{"compound": "UB2O6", "system": "Zn substituting for B in a sheet, 1 in 6", "method": "DFT (PBEsol)", "a [Å]": 4.129, "cell length b [Å]": 13.18, "distance between the outermost atomic planes [Å]": 3.710, "average nearest-neighbor distance at the 3-coordinate dopant site [Å]": 1.907, "per-atom area change ΔA/A0 [%]": 2.737}